Formula & Case & Functional & Remark & Result \\
\hline
the gas-phase dissociative ionization e⁻ + BHFCl → BHF + Cl⁺ + 2 e⁻ & - & CCSD(T)//ωB97X-D3(BJ) & not checked against measurements & 0 K thermochemical limit for the reaction 18.18 eV \\
cleavage of the Si-N bond in Si(OH)3-NHSi(OH)3 (a Si3N4 model cluster) by aqueous F⁻ & 3 further explicit waters, etchant at 1 mol/L, associative path & r2SCAN-D4/SMD//B3LYP-D4 & this method missed its lab check; the change with temperature is unreliable; ωB97M-V's Si-N barriers are far below those from measured etch rates & log10(k_Eyring/s⁻¹) per bond at 80 °C with 1 mol/L etchant 6.0 \\